DFT results

Pd2SiGe in Pmc21 was studied in r2SCAN (remark: doubtful: it includes the strain energy of another functional's geometry), where its formation enthalpy equals -0.5 eV per atom. Within HSE03, a (110)-oriented zinc-blende gallium arsenide surface in F-43m, cubic (6.0 Å film) is found to have a computed electronic band gap of 0.6 eV. Experimentally, bulk GaAs (zincblende, F-43m) has a band gap of 1.43 eV. Within HSEsol, a (001)-oriented rutile titanium dioxide surface (5.9 Å film) is found to have a computed minimum direct energy gap of 4.223 eV. Experimentally, bulk TiO2 (rutile, P42/mnm) has a smallest direct gap of 3.2 eV. Within PW91, Cs₂CdHgCl₆ (cesium cadmium mercury chloride) in Fm-3m, cubic (remark: doubtful: it includes the strain energy of another functional's geometry) is found to have an E_mix (ref. CsCdCl₃ and CsHgCl₃, both Pm-3m) of 3.780 meV atom⁻¹. The neutral point defect Va(Zr) (site 1 of 2) in HfZr₃O₈ (hafnium zirconium oxide) in I-42m, tetragonal (24-atom cell, from the pure elements) was studied in WC (remark: doubtful: it includes the strain energy of another functional's geometry), where its defect formation energy equals 16.7 eV. Within PBE, the (0001) surface of Rh2S3 in R-3c (7.9 Å film) is found to have an ionization potential (IP) of 5.1 eV. Within PBEsol, the neutral point defect As(Sb) (site 2 of 2) in Ga₄PAsSb₂ in P3m1, trigonal (32-atom cell, from the pure elements) is found to have a defect formation energy of -0.5 eV. Within BLYP+D3, Mg3ZnS2O2 in Cmmm is found to have a directionally averaged hole effective mass (harmonic mean) of 1.354 m_e, an arithmetic mean of the Voigt and Reuss shear moduli of 56.76 GPa, an isotropic Young's modulus in the Voigt–Reuss–Hill (VRH) scheme of 137.9 GPa, a max. Γ phonon freq. (computed cell) of 480.8 1/cm, a Poisson's ratio (Voigt–Reuss–Hill average) of 0.215 and an aggregate compressional wave velocity VP of 6.789 km s⁻¹.